Relaxed structures from a DFT study of Si on As's site at the As core of the Lomer edge dislocation in GaAs (F-43m)

They can include metastable forms and reference structures, such as a clean host or a free molecule. Learned potentials proposed many of the starting structures, and made any amorphous part.

The defect in the dipole's cell (As279Ga280Si, charge -1), relaxed in r2SCAN:
560
Lattice="19.9079 -20.1493 -2.0116 19.9108 20.1493 1.9971 0 0 16.0337" pbc="T T T"
Ga 19.944 -18.004 -0.007
As 22.04 -16.564 -0.009
As 18.068 -16.511 -0.008
Ga 24.434 -12.282 -0.009
Ga 20.442 -12.248 -0.008
Ga 16.546 -12.143 -0.006
Ga 12.631 -11.979 -0.005
As 26.513 -10.884 -0.01
As 18.533 -10.753 -0.007
As 22.455 -10.81 -0.009
As 10.615 -10.672 -0.004
As 14.639 -10.677 -0.006
Ga 8.63 -6.673 -0.003
Ga 12.598 -6.673 -0.005
Ga 16.5 -6.562 -0.006
Ga 20.373 -6.473 -0.008
Ga 24.389 -6.463 -0.009
Ga 28.487 -6.372 -0.01
Ga 32.578 -6.374 -0.016
As 10.614 -5.361 -0.004
As 6.724 -5.222 -0.003
As 14.504 -5.223 -0.005
As 18.358 -5.036 -0.007
As 22.324 -5.026 -0.008
As 26.366 -4.973 -0.008
As 34.694 -4.988 -0.007
As 30.527 -4.853 0.009
Ga 9.396 -1.236 -0.004
Ga 11.832 -1.237 -0.004
Ga 5.547 -0.82 -0.001
Ga 15.679 -0.821 -0.006
Ga 1.53 -0.74 0.001
Ga 19.695 -0.741 -0.007
Ga 23.736 -0.697 -0.007
Ga 33.204 -0.666 0.045
Ga 37.3 -0.699 0
Ga 27.832 -0.627 0.004
As 19.544 -19.405 1.995
Ga 18.291 -15.097 1.995
Ga 22.257 -15.141 1.995
As 20.328 -13.671 1.996
As 24.346 -13.736 1.995
As 16.475 -13.519 1.998
Ga 18.533 -9.359 1.997
Ga 22.46 -9.363 1.995
Ga 26.508 -9.391 1.994
Ga 10.614 -9.33 2
Ga 14.627 -9.332 1.998
As 8.605 -8.015 2.001
As 12.624 -8.015 1.999
As 16.579 -7.932 1.998
As 20.474 -7.898 1.996
As 24.47 -7.927 1.995
As 28.516 -7.875 1.994
Ga 10.614 -4.028 2
Ga 6.841 -3.86 2.001
Ga 14.387 -3.861 1.999
Ga 18.163 -3.623 1.997
Ga 22.137 -3.592 1.996
Ga 26.243 -3.507 1.994
Ga 34.744 -3.497 1.99
Ga 30.664 -3.3 1.992
As 8.79 -2.511 2
As 12.439 -2.512 2
As 5.117 -2.213 2.002
As 16.111 -2.213 1.998
As 20.052 -2.147 1.997
As 24.065 -2.118 1.995
As 36.969 -2.13 1.99
As 28.247 -2.035 1.994
Si 32.834 -2.022 1.992
Ga 8.18 1.911 2.002
Ga 13.049 1.911 1.999
Ga 4.049 2.099 2.003
Ga 17.18 2.099 1.997
Ga 21.195 2.146 1.996
Ga 25.133 2.204 1.996
Ga 35.92 2.193 1.99
Ga 28.797 2.681 1.993
Ga 32.258 2.668 1.991
As 10.615 3.106 2
As 6.238 3.467 2.002
As 14.993 3.466 1.999
As 19.099 3.584 1.997
As 23.071 3.638 1.996
As 26.773 3.933 1.994
As 34.28 3.927 1.991
As 30.531 4.277 1.992
Ga 8.602 7.719 2.001
Ga 12.633 7.718 1.999
Ga 16.709 7.865 1.998
Ga 20.701 7.899 1.997
Ga 24.595 8.008 1.995
Ga 28.51 8.172 1.994
As 10.617 9.241 2.001
As 14.63 9.263 2
As 18.688 9.334 1.998
As 22.609 9.396 1.995
As 26.502 9.472 1.994
Ga 24.639 13.589 1.995
Ga 16.754 13.677 1.996
Ga 20.765 13.677 1.997
As 18.815 15.122 2
As 22.781 15.113 1.997
Ga 33.203 -0.666 3.938
Ga 19.943 -18.005 3.998
As 22.04 -16.564 3.999
As 18.07 -16.508 4.001
Ga 24.434 -12.282 3.999
Ga 20.442 -12.248 4
Ga 16.545 -12.142 4.001
Ga 12.631 -11.978 4.002
As 26.513 -10.884 3.998
As 18.532 -10.753 4.002
As 22.455 -10.81 3.999
As 10.615 -10.672 4.004
As 14.639 -10.677 4.002
Ga 8.63 -6.673 4.005
Ga 12.598 -6.673 4.003
Ga 16.5 -6.562 4.002
Ga 20.373 -6.473 4
Ga 24.389 -6.463 3.998
Ga 28.487 -6.372 3.998
Ga 32.578 -6.372 4.002
As 10.614 -5.361 4.004
As 6.724 -5.222 4.005
As 14.504 -5.223 4.003
As 18.358 -5.036 4.001
As 22.324 -5.026 3.999
As 26.366 -4.973 3.996
As 34.694 -4.987 3.988
As 30.526 -4.854 3.975
Ga 9.396 -1.236 4.004
Ga 11.832 -1.237 4.004
Ga 5.547 -0.821 4.006
Ga 15.679 -0.821 4.002
Ga 1.53 -0.74 4.006
Ga 19.695 -0.741 4.001
Ga 23.736 -0.697 3.998
Ga 37.301 -0.699 3.982
Ga 27.832 -0.628 3.983
As 7.747 0.529 4.006
As 13.481 0.529 4.003
As 3.672 0.695 4.008
As 17.555 0.695 4.001
As 21.589 0.745 4
As 25.629 0.818 3.999
As 35.41 0.819 3.997
As 29.29 1.346 3.998
As 31.775 1.34 4.006
Ga 10.616 4.633 4.004
Ga 6.402 4.911 4.006
Ga 14.83 4.91 4.003
Ga 18.884 5.008 4.001
Ga 22.852 5.053 4
Ga 26.681 5.305 3.998
Ga 34.372 5.301 3.993
Ga 30.527 5.576 3.996
As 8.581 6.213 4.005
As 12.651 6.212 4.004
As 16.795 6.41 4.003
As 20.814 6.476 4.001
As 24.666 6.631 3.999
As 28.517 6.838 3.997
As 32.537 6.837 3.996
Ga 10.623 10.751 4.005
Ga 14.638 10.758 4.004
Ga 18.683 10.782 4.002
Ga 22.607 10.791 4
Ga 26.512 10.818 3.999
As 16.676 12.217 4.004
As 24.561 12.218 3.999
As 12.631 12.275 4.005
As 20.666 12.25 4.001
Ga 22.975 16.528 4
Ga 18.995 16.563 4.002
As 21.087 18.002 4.001
As 19.545 -19.404 6.004
Ga 18.291 -15.096 6.005
Ga 22.256 -15.142 6.004
As 20.328 -13.671 6.005
As 24.345 -13.737 6.003
As 16.476 -13.517 6.007
Ga 18.533 -9.359 6.006
Ga 22.46 -9.364 6.003
Ga 26.506 -9.393 6.003
Ga 10.614 -9.329 6.008
Ga 14.627 -9.331 6.006
As 8.604 -8.015 6.009
As 12.624 -8.015 6.007
As 16.579 -7.931 6.006
As 20.474 -7.898 6.004
As 24.469 -7.927 6.002
As 28.514 -7.878 6
Ga 10.614 -4.028 6.008
Ga 6.84 -3.861 6.009
Ga 14.387 -3.862 6.008
Ga 18.164 -3.623 6.005
Ga 22.138 -3.593 6.003
Ga 26.237 -3.517 5.999
Ga 34.809 -3.527 5.989
Ga 30.551 -3.378 5.991
As 8.789 -2.511 6.008
As 12.439 -2.513 6.009
As 5.115 -2.213 6.011
As 16.112 -2.213 6.006
As 20.053 -2.147 6.005
As 24.066 -2.117 6.002
As 36.977 -2.119 5.993
As 28.238 -2.025 5.996
As 32.821 -2.016 6
Ga 8.18 1.91 6.01
Ga 13.049 1.91 6.007
Ga 4.049 2.099 6.011
Ga 17.181 2.099 6.005
Ga 21.195 2.146 6.004
Ga 25.133 2.204 6.002
Ga 35.923 2.201 5.986
Ga 28.795 2.682 5.998
Ga 32.258 2.685 5.995
As 10.615 3.106 6.008
As 6.237 3.467 6.01
As 14.993 3.466 6.007
As 19.099 3.584 6.006
As 23.071 3.637 6.005
As 26.772 3.934 6.003
As 34.283 3.933 6.001
As 30.525 4.283 6.004
Ga 8.602 7.719 6.009
Ga 12.633 7.718 6.009
Ga 16.709 7.865 6.007
Ga 20.701 7.899 6.005
Ga 24.595 8.008 6.003
Ga 28.51 8.172 6.001
As 10.617 9.242 6.008
As 14.63 9.263 6.007
As 18.688 9.335 6.007
As 22.609 9.396 6.004
As 26.502 9.472 6.003
Ga 24.639 13.589 6.003
Ga 16.753 13.677 6.012
Ga 20.765 13.677 6.005
As 18.815 15.121 6.004
As 22.781 15.113 6.004
Ga 19.942 -18.006 8.009
As 22.038 -16.565 8.008
As 18.068 -16.511 8.009
Ga 24.433 -12.284 8.008
Ga 20.442 -12.248 8.009
Ga 16.546 -12.14 8.01
Ga 12.631 -11.976 8.012
As 26.512 -10.886 8.006
As 18.533 -10.752 8.01
As 22.455 -10.81 8.007
As 10.614 -10.671 8.012
As 14.639 -10.676 8.011
Ga 8.63 -6.673 8.014
Ga 12.597 -6.673 8.011
Ga 16.5 -6.562 8.011
Ga 20.372 -6.474 8.008
Ga 24.386 -6.466 8.006
Ga 28.476 -6.382 8.005
Ga 32.582 -6.385 8.005
As 10.613 -5.361 8.012
As 6.724 -5.222 8.013
As 14.504 -5.223 8.012
As 18.358 -5.036 8.009
As 22.323 -5.026 8.008
As 26.364 -4.974 8.005
As 34.689 -4.978 8.002
As 30.527 -4.861 8.004
Ga 9.396 -1.237 8.012
Ga 11.831 -1.237 8.013
Ga 5.547 -0.821 8.015
Ga 15.679 -0.821 8.01
Ga 1.53 -0.742 8.014
Ga 19.696 -0.742 8.009
Ga 23.736 -0.699 8.006
Ga 37.309 -0.703 7.997
Ga 27.831 -0.626 8
Ga 33.222 -0.633 8.002
As 7.746 0.529 8.014
As 13.481 0.529 8.011
As 3.671 0.695 8.016
As 17.556 0.695 8.009
As 21.59 0.745 8.008
As 25.63 0.817 8.007
As 35.421 0.819 7.999
As 29.286 1.346 8.005
As 31.771 1.346 8.003
Ga 10.616 4.632 8.013
Ga 6.401 4.91 8.014
Ga 14.831 4.909 8.011
Ga 18.885 5.007 8.01
Ga 22.852 5.052 8.009
Ga 26.681 5.306 8.007
Ga 34.372 5.305 8.003
Ga 30.525 5.581 8.006
As 8.581 6.212 8.013
As 12.651 6.211 8.012
As 16.795 6.41 8.011
As 20.814 6.475 8.01
As 24.665 6.632 8.008
As 28.515 6.841 8.007
As 32.536 6.84 8.005
Ga 10.619 10.746 8.015
Ga 14.64 10.753 8.013
Ga 18.685 10.779 8.013
Ga 22.608 10.791 8.008
Ga 26.512 10.819 8.006
As 16.678 12.212 8.014
As 20.667 12.25 8.009
As 24.56 12.219 8.007
As 12.63 12.267 8.012
Ga 22.973 16.527 8.008
Ga 18.997 16.555 8.007
As 21.084 18.002 8.008
As 19.545 -19.404 10.015
Ga 18.29 -15.096 10.013
Ga 22.255 -15.142 10.013
As 20.328 -13.671 10.012
As 24.345 -13.738 10.012
As 16.476 -13.517 10.014
Ga 18.533 -9.359 10.015
Ga 22.459 -9.365 10.012
Ga 26.504 -9.395 10.011
Ga 10.614 -9.329 10.017
Ga 14.627 -9.331 10.015
As 8.604 -8.015 10.018
As 12.624 -8.014 10.016
As 16.579 -7.931 10.015
As 20.473 -7.898 10.013
As 24.468 -7.928 10.011
As 28.513 -7.879 10.01
Ga 10.614 -4.028 10.017
Ga 6.841 -3.861 10.018
Ga 14.387 -3.862 10.016
Ga 18.164 -3.623 10.014
Ga 22.137 -3.594 10.012
Ga 26.232 -3.52 10.011
Ga 34.821 -3.526 10.008
Ga 30.533 -3.37 10.01
As 8.789 -2.511 10.017
As 12.439 -2.512 10.017
As 5.115 -2.213 10.019
As 16.112 -2.213 10.014
As 20.053 -2.147 10.014
As 24.066 -2.117 10.012
As 36.982 -2.118 10.007
As 28.232 -2.023 10.011
As 32.822 -2.025 10.009
Ga 8.179 1.91 10.018
Ga 13.049 1.91 10.015
Ga 4.047 2.098 10.02
Ga 17.181 2.098 10.014
Ga 21.195 2.145 10.013
Ga 25.134 2.203 10.012
Ga 35.917 2.2 10.007
Ga 28.795 2.681 10.01
Ga 32.259 2.68 10.008
As 10.615 3.105 10.017
As 6.236 3.467 10.018
As 14.993 3.465 10.015
As 19.1 3.583 10.014
As 23.072 3.636 10.013
As 26.772 3.934 10.011
As 34.281 3.934 10.008
As 30.527 4.28 10.009
Ga 8.601 7.717 10.018
Ga 12.633 7.715 10.017
Ga 16.709 7.863 10.016
Ga 20.702 7.898 10.014
Ga 24.595 8.009 10.012
Ga 28.508 8.175 10.01
As 10.617 9.238 10.017
As 14.63 9.26 10.016
As 18.689 9.333 10.016
As 22.608 9.396 10.012
As 26.5 9.475 10.011
Ga 24.639 13.588 10.011
Ga 16.757 13.678 10.015
Ga 20.766 13.675 10.013
As 18.816 15.122 10.013
As 22.78 15.113 10.013
Ga 19.943 -18.004 12.021
As 22.04 -16.565 12.017
As 18.07 -16.508 12.017
Ga 24.433 -12.284 12.016
Ga 20.441 -12.249 12.017
Ga 16.545 -12.142 12.02
Ga 12.631 -11.978 12.02
As 26.512 -10.885 12.015
As 18.532 -10.753 12.019
As 22.455 -10.811 12.016
As 10.615 -10.672 12.021
As 14.638 -10.677 12.019
Ga 8.63 -6.673 12.022
Ga 12.598 -6.673 12.02
Ga 16.5 -6.562 12.019
Ga 20.372 -6.474 12.017
Ga 24.386 -6.466 12.016
Ga 28.475 -6.382 12.015
Ga 32.582 -6.385 12.013
As 10.614 -5.361 12.021
As 6.724 -5.222 12.022
As 14.504 -5.223 12.02
As 18.358 -5.036 12.018
As 22.323 -5.026 12.017
As 26.364 -4.974 12.017
As 34.689 -4.979 12.015
As 30.527 -4.861 12.015
Ga 9.396 -1.236 12.021
Ga 11.832 -1.237 12.021
Ga 5.546 -0.821 12.024
Ga 15.679 -0.821 12.019
Ga 1.53 -0.742 12.026
Ga 19.696 -0.742 12.018
Ga 23.736 -0.698 12.018
Ga 37.309 -0.703 12.017
Ga 27.83 -0.626 12.021
Ga 33.222 -0.632 12.016
As 7.746 0.529 12.023
As 13.481 0.529 12.02
As 3.671 0.695 12.025
As 17.556 0.695 12.018
As 21.59 0.745 12.017
As 25.63 0.818 12.018
As 35.421 0.82 12.015
As 29.286 1.346 12.015
As 31.772 1.346 12.014
Ga 10.616 4.631 12.021
Ga 6.401 4.909 12.023
Ga 14.831 4.908 12.02
Ga 18.885 5.007 12.018
Ga 22.853 5.052 12.017
Ga 26.681 5.306 12.015
Ga 34.372 5.305 12.014
Ga 30.525 5.581 12.012
As 8.58 6.211 12.022
As 12.651 6.209 12.021
As 16.795 6.408 12.019
As 20.815 6.474 12.018
As 24.665 6.631 12.015
As 28.515 6.841 12.013
As 32.536 6.84 12.012
Ga 10.618 10.743 12.021
Ga 14.64 10.751 12.02
Ga 18.684 10.781 12.019
Ga 22.607 10.791 12.017
Ga 26.512 10.819 12.016
As 16.675 12.217 12.02
As 24.56 12.219 12.016
As 12.63 12.267 12.021
As 20.666 12.25 12.018
Ga 22.973 16.526 12.017
Ga 19 16.553 12.019
As 21.085 18.002 12.017
As 19.544 -19.404 14.024
Ga 18.291 -15.097 14.023
Ga 22.256 -15.141 14.021
As 20.328 -13.671 14.021
As 24.346 -13.737 14.02
As 16.475 -13.519 14.023
Ga 18.533 -9.359 14.023
Ga 22.459 -9.364 14.02
Ga 26.506 -9.393 14.019
Ga 10.614 -9.33 14.025
Ga 14.627 -9.332 14.024
As 8.605 -8.015 14.026
As 12.624 -8.015 14.024
As 16.579 -7.932 14.023
As 20.473 -7.898 14.022
As 24.468 -7.927 14.02
As 28.514 -7.877 14.021
Ga 10.614 -4.028 14.025
Ga 6.841 -3.86 14.026
Ga 14.387 -3.862 14.024
Ga 18.164 -3.623 14.022
Ga 22.138 -3.593 14.022
Ga 26.237 -3.517 14.023
Ga 34.809 -3.527 14.027
Ga 30.552 -3.376 14.028
As 8.789 -2.511 14.025
As 12.439 -2.513 14.026
As 5.115 -2.213 14.028
As 16.112 -2.213 14.023
As 20.053 -2.147 14.022
As 24.066 -2.117 14.022
As 36.977 -2.118 14.022
As 28.238 -2.024 14.025
As 32.821 -2.015 14.018
Ga 8.18 1.91 14.027
Ga 13.049 1.91 14.024
Ga 4.049 2.098 14.029
Ga 17.181 2.098 14.022
Ga 21.195 2.146 14.022
Ga 25.133 2.204 14.024
Ga 35.923 2.201 14.027
Ga 28.796 2.682 14.022
Ga 32.258 2.686 14.022
As 10.615 3.105 14.026
As 6.237 3.467 14.027
As 14.993 3.465 14.024
As 19.099 3.583 14.023
As 23.071 3.637 14.022
As 26.772 3.934 14.019
As 34.284 3.934 14.016
As 30.525 4.284 14.015
Ga 8.601 7.717 14.026
Ga 12.633 7.716 14.024
Ga 16.709 7.863 14.023
Ga 20.702 7.898 14.021
Ga 24.596 8.008 14.02
Ga 28.51 8.172 14.019
As 10.617 9.239 14.026
As 14.63 9.26 14.024
As 18.688 9.333 14.022
As 22.609 9.396 14.02
As 26.502 9.472 14.02
Ga 24.639 13.589 14.02
Ga 16.757 13.678 14.025
Ga 20.766 13.675 14.023
As 18.816 15.122 14.024
As 22.78 15.113 14.022
As 7.747 0.529 16.031
As 13.481 0.529 16.028
As 3.672 0.695 16.033
As 17.555 0.695 16.026
As 21.589 0.745 16.026
As 25.629 0.818 16.026
As 35.409 0.819 16.017
As 29.291 1.345 16.022
As 31.776 1.34 16.01
Ga 10.616 4.632 16.03
Ga 6.402 4.91 16.032
Ga 14.831 4.909 16.028
Ga 18.885 5.007 16.027
Ga 22.852 5.053 16.026
Ga 26.681 5.305 16.024
Ga 34.372 5.301 16.024
Ga 30.527 5.576 16.023
As 8.581 6.212 16.031
As 12.651 6.211 16.029
As 16.795 6.41 16.028
As 20.814 6.476 16.026
As 24.666 6.631 16.024
As 28.517 6.838 16.023
As 32.537 6.837 16.021
Ga 10.619 10.746 16.029
Ga 14.64 10.753 16.028
Ga 18.685 10.779 16.026
Ga 22.608 10.791 16.025
Ga 26.512 10.818 16.024
As 16.678 12.213 16.027
As 20.667 12.25 16.027
As 24.561 12.218 16.024
As 12.63 12.267 16.029
Ga 22.973 16.527 16.027
Ga 18.997 16.556 16.031
As 21.084 18.002 16.027
